DFT (r2SCAN) gives Ir8Ni (space group I4/mmm) (-1% biaxial strain in the (110) plane) a volume per atom of 13.8 Å³ per atom.
DFT (r2SCAN) gives Hf₃ZrC₂S₂ (space group P3m1, no. 156) a length of lattice vector a of 3.386 Å, a c-axis length of 12.05 Å, a crystallographic density D_x of 9.920 g/cm³ and a mean nearest-neighbour distance of 2.380 Å.